Simulation summary

1. the reaction Mo(PhEt)2* + O* → Mo(PhEt)* + cyclo[C(CH2CH3)(O)CHCHCHCHCH]* on Mo(110) precovered with 9.1 O per nm², 1.75 nm² cell, PhEt: ethylbenzene: harmonic transition-state theory on optB88-vdW//rev-vdW-DF2 (remark: the same calculation in rev-vdW-DF2 missed its lab check on clean surfaces' barriers; includes a transfer of charge that depends on the cell, and is probably overstated; the path may rise further; only an estimate, as no saddle converged; may be too fast, as any rise to the separated fragments isn't counted) log10 of the site-normalized forward rate constant in s⁻¹ at unit coverages, 200 °C -6.6, log10 of the site-normalized forward rate constant in s⁻¹ at unit coverages, 300 °C -3.3, log10 of the site-normalized forward rate constant in s⁻¹ at unit coverages, 400 °C -1.0
2. N2H4(ads) → NH2NH(ads) + H(ads) on Ir(111) with 1.9 nm⁻² of preadsorbed hexafluoroacetylacetonate, 1.61 nm² cell, hfac: hexafluoroacetylacetonate: harmonic transition-state theory on r²SCAN+rVV10//rev-vdW-DF2 (remark: the same calculation in rev-vdW-DF2 missed its lab check on clean surfaces' barriers; the barrier may be too high, as the path starts above the reactants' lowest state) log10(k1/s⁻¹), forward step, T = 200 °C 1.0, log10(k1/s⁻¹), forward step, T = 300 °C 3.2, log10(k1/s⁻¹), forward step, T = 400 °C 4.7, log10 of the reverse reaction rate per site in s⁻¹ at unit coverages and 300 °C 3.2
3. the reaction CH3OH* → CH2OH* + H* on Ru(10-15) precovered with 1.8 (Cp) per nm², 1.69 nm² cell: harmonic transition-state theory on rev-vdW-DF2 (remark: this method missed its lab check on clean surfaces' barriers; the barrier may be too high, as the path starts above the reactants' lowest state) log10(k1/s⁻¹), forward step, T = 200 °C 6.0, log10(k1/s⁻¹), forward step, T = 300 °C 7.0, log10(k1/s⁻¹), forward step, T = 400 °C 7.7, log10 of the reverse reaction rate per site in s⁻¹ at unit coverages and 300 °C 3.4
4. TaCl* dissociation to Ta* + Cl* on Si-precovered (15.7 nm⁻²) Si-terminated TaSi2(10-12), 1.53 nm² surface supercell: harmonic transition-state theory on rev-vdW-DF2 (remark: this method missed its lab check on clean surfaces' barriers; an adsorbed state may be short-lived; the layer has a lower arrangement that the search missed; the surface itself rearranges; the layer rearranges into a higher form than its reference, and a lower one may exist; the layer is metastable; only an estimate, as no saddle converged) log10(k1/s⁻¹), forward step, T = 200 °C 2.4, log10(k1/s⁻¹), forward step, T = 300 °C 4.2, log10(k1/s⁻¹), forward step, T = 400 °C 5.4
5. H-transfer step from adsorbed CHCCHO to the Rh(100) surface, CHCCHO* → CHCCO* + H*: harmonic transition-state theory on RPBE//rev-vdW-DF2 log10(k1/s⁻¹), forward step, T = 200 °C 9.1, log10(k1/s⁻¹), forward step, T = 300 °C 9.9, log10(k1/s⁻¹), forward step, T = 400 °C 10.6, log10 of the reverse reaction rate per site in s⁻¹ at unit coverages and 300 °C 5.3, log10 of the reaction probability per incident gas molecule at 300 °C 0.0
6. the reaction Co(CH2CHCH2)(CO)3* → Co(CO)3* + CH2CHCH2* on Co/Si-terminated CoSi(100) precovered with 2.6 N(CH3)2 per nm², 1.56 nm² cell: harmonic transition-state theory on r²SCAN+rVV10//rev-vdW-DF2 (remark: the same calculation in rev-vdW-DF2 missed its lab check on clean surfaces' barriers; an adsorbed state may be short-lived; the path may rise further; only an estimate, as no saddle converged; the slab's lower magnetic state isn't used; may be too fast, as any rise to the separated fragments isn't counted; further bonds break past the saddle) log10(k1/s⁻¹), forward step, T = 200 °C 6.8, log10(k1/s⁻¹), forward step, T = 300 °C 8.0, log10(k1/s⁻¹), forward step, T = 400 °C 8.8
7. the reaction CH3CH2CHC* → CH3CHCHC* + H* on Al/Cu-terminated θ-CuAl2(101): harmonic transition-state theory on optB88-vdW//rev-vdW-DF2 (remark: the same calculation in rev-vdW-DF2 missed its lab check on barriers) log10(k1/s⁻¹), forward step, T = 200 °C 2.3, log10(k1/s⁻¹), forward step, T = 300 °C 4.2, log10(k1/s⁻¹), forward step, T = 400 °C 5.5, log10 of the reverse reaction rate per site in s⁻¹ at unit coverages and 300 °C 6.6
8. loss of one Cl atom from adsorbed Al(CH3)3Cl to the surface, forming Al(CH3)3* and Cl*, on Al-terminated Ni2Al3(10-11): harmonic transition-state theory on rev-vdW-DF2 (remark: this method missed its lab check on barriers; the saddle has no imaginary mode on a rigid slab; an earlier saddle may be higher) log10(k1/s⁻¹), forward step, T = 200 °C 9.8, log10(k1/s⁻¹), forward step, T = 300 °C 10.1, log10(k1/s⁻¹), forward step, T = 400 °C 10.2, log10 of the reverse reaction rate per site in s⁻¹ at unit coverages and 300 °C 7.2
9. the reaction Hf(CH3)2(Cp)* → Hf(CH3)2* + (Cp)* on Hf/N-terminated HfN(100): harmonic transition-state theory on optB88-vdW//rev-vdW-DF2 (remark: the same calculation in rev-vdW-DF2 missed its lab check on barriers; a much lower path may exist; no saddle, and the path may rise further) log10(k1/s⁻¹), forward step, T = 200 °C -6.7, log10(k1/s⁻¹), forward step, T = 300 °C -3.1, log10(k1/s⁻¹), forward step, T = 400 °C -0.7, log10 of the reverse reaction rate per site in s⁻¹ at unit coverages and 300 °C -0.4
10. reaction Al(C2H5)2(acac)* → Al(C2H5)(acac)* + C2H5* on Al/Ru-terminated RuAl(110), acac: acetylacetonate: harmonic transition-state theory on optB88-vdW//rev-vdW-DF2 (remark: the same calculation in rev-vdW-DF2 missed its lab check on barriers) log10(k1/s⁻¹), forward step, T = 200 °C 12.0, log10(k1/s⁻¹), forward step, T = 300 °C 12.2, log10(k1/s⁻¹), forward step, T = 400 °C 12.2, log10 of the reverse reaction rate per site in s⁻¹ at unit coverages and 300 °C 10.5, log10 of the reaction probability per incident gas molecule at 300 °C 0.0
11. H loss from Si2H6* to give SiH3SiH2* and H* on the Si-terminated (112) facet of tetragonal-phase WSi2 already carrying 6.4 Br adatoms per nm², 1.24 nm² surface supercell: harmonic transition-state theory on rev-vdW-DF2 (remark: this method missed its lab check on clean surfaces' barriers; the surface itself rearranges; the layer has a lower arrangement that the search missed; the saddle has no imaginary mode on a rigid slab; the saddle is mainly another motion than the bond's breaking) log10(k1/s⁻¹), forward step, T = 200 °C 0.6, log10(k1/s⁻¹), forward step, T = 300 °C 2.5, log10(k1/s⁻¹), forward step, T = 400 °C 3.8
12. surface step Al(CH3)3(ads) → Al(CH3)2(ads) + CH3(ads) on Al/Ir-terminated IrAl(110) with a preadsorbed CH3 coverage of 7.8 nm⁻², 1.02 nm² surface supercell: harmonic transition-state theory on rev-vdW-DF2 (remark: this method missed its lab check on clean surfaces' barriers; an adsorbed state may be short-lived; the surface itself rearranges; the layer rearranges into a higher form than its reference, and a lower one may exist; getting through the layer probably has a higher barrier; no saddle was found on the path) log10(k1/s⁻¹), forward step, T = 200 °C -9.1, log10(k1/s⁻¹), forward step, T = 300 °C -5.8, log10(k1/s⁻¹), forward step, T = 400 °C -3.5, log10 of the reverse reaction rate per site in s⁻¹ at unit coverages and 300 °C 7.8